Calculated properties

* AlP(110) grown on Ho2O3(110): r²SCAN+rVV10 interface separation energy 2.12 J/m2, minimum interfacial distance 1.79 Å, interface dipole barrier 3.21 eV
* BaO2(001)/tetragonal BaTiO3(210) junction: r²SCAN+rVV10 with HSE06 band edges valence-band edge of BaO2 above that of BaTiO3 0.142 eV, conduction-band edge of BaO2 above that of BaTiO3 0.714 eV
* Pt3Al on Al2O3: r²SCAN (remark: a learned potential made the glass; this method failed a lab check: effective work function on HfO₂) EWF 5.00 eV
* cubic ZnS(111)A/NaHoS2(0001) junction, coincidence cell 3: r²SCAN+rVV10 with HSE06 band edges (remark: 4f levels left out) valence-band edge of ZnS above that of NaHoS2 0.660 eV, conduction-band edge of ZnS above that of NaHoS2 0.954 eV
* CuAl(10-1) grown on CaS(100), coincidence cell 2: r²SCAN+rVV10 (remark: this method failed a lab check: work of separation) interface separation energy 1.12 J/m2
* BaF2(111) grown on Cs2TeCl6(111): r²SCAN+rVV10 interface separation energy 0.286 J/m2, minimum interfacial distance 2.80 Å, interface dipole barrier 0.256 eV
* Fm-3m Al(111) on P63/mmc SrIn2P2(0001): r²SCAN+rVV10 (remark: this method failed a lab check: work of separation) interface separation energy 1.49 J/m2
* Al4CO4(010)/Zn2SnO4(010) [spinel (110)] junction: r²SCAN+rVV10 with HSE06 band edges valence-band edge of Al4CO4 above that of Zn2SnO4 0.465 eV, conduction-band edge of Al4CO4 above that of Zn2SnO4 2.86 eV
* SiTiO4/GaN gate stack: dielectric-dependent PBE0 (remark: a learned potential made the glass) computed band-gap energy of the gate insulator 6.58 eV
* TaGe2(10-10) grown on monoclinic HfO2(10-1): r²SCAN+rVV10 (remark: this method failed a lab check: work of separation) interface separation energy 1.89 J/m2
* Fm-3m TiN(100) on P42/mnm MgSb2O6(001): r²SCAN+rVV10 (remark: this method failed a lab check: work of separation) interface separation energy 3.44 J/m2
* MgInF3 in Pm-3m: r²SCAN+rVV10 total magnetic moment per atom 0.00 Bohr magnetons per atom
* ZrS3(001) grown on Li3N(10-10): r²SCAN+rVV10 interface separation energy 0.524 J/m2, minimum interfacial distance 2.49 Å, interface dipole barrier 2.07 eV
* Xe(100)/InSb(100) junction: r²SCAN+rVV10 with HSE06 band edges valence-band edge of Xe above that of InSb -3.73 eV, conduction-band edge of Xe above that of InSb 3.15 eV
* KYS2(0001)/RbLuSe2(0001) junction: r²SCAN+rVV10 with HSE06 band edges valence-band edge of KYS2 above that of RbLuSe2 -0.928 eV, conduction-band edge of KYS2 above that of RbLuSe2 -0.331 eV
* PtO2 on CdPSe3: r²SCAN+rVV10 with HSE06 band edges (remark: this method failed a lab check: barrier for holes) valence-band edge of CdPSe3 above that of PtO2 1.88 eV
* SrS(100) grown on cubic ZrO2(111): r²SCAN+rVV10 interface separation energy 0.636 J/m2, minimum interfacial distance 2.51 Å, interface dipole barrier -0.994 eV
* hexagonal La(0001)/AlGaN2(010) [wurtzite (10-10)] contact: r²SCAN+rVV10 with HSE06 band edges (remark: this method failed a lab check: a barrier's change between two metals on one substrate) Schottky barrier height for electrons 1.75 eV, Schottky barrier height for holes 2.64 eV
* AlGaAs2(100) [zincblende (110)]/Ba3V2O8(01-12) junction: r²SCAN+rVV10 with HSE06 band edges valence-band edge of AlGaAs2 above that of Ba3V2O8 3.97 eV, conduction-band edge of AlGaAs2 above that of Ba3V2O8 0.377 eV
* NbGe2(10-10) grown on Ge(110): r²SCAN+rVV10 minimum interfacial distance 2.43 Å, interface dipole barrier -0.839 eV
* GaP(111)B grown on cubic C(111): r²SCAN+rVV10 minimum interfacial distance 1.86 Å
* Fm-3m NaI(110) on R-3m RbLaO2(10-14): r²SCAN+rVV10 with HSE06 band edges valence-band edge of NaI above that of RbLaO2 -0.922 eV, conduction-band edge of NaI above that of RbLaO2 -1.20 eV
* PrIr4Ga in Pmma: r²SCAN K0 212 GPa
* BiFeO3(11-20)/rhombohedral LaAlO3(10-14) junction: r²SCAN+rVV10 with HSE06 band edges valence-band edge of BiFeO3 above that of LaAlO3 0.693 eV, conduction-band edge of BiFeO3 above that of LaAlO3 -1.17 eV